Computed values

We ran PBEsol on HSE06 geometries on the $\mathrm{Al_{Zr}}$-$\mathrm{H_{i}}$ associate in monoclinic zirconium dioxide in P2$_1$/c, monoclinic (charge -1, spin 1/2, about C1 symmetry, nucleus: Zr with 7 O at 2.05 to 2.30 Å, 5.79 Å from the atom with the most spin) (remark: hardly checked against measurements for such a metal; this charge is never the stable one; much of the isotropic part may be the PAW potential's error; the isotropic part is numerically unsure by about 3 MHz; the orbital term is left out, and may be large; the isotropic part lacks core polarization) and found that its a$_{iso}$(⁹¹Zr) is -6.79 MHz.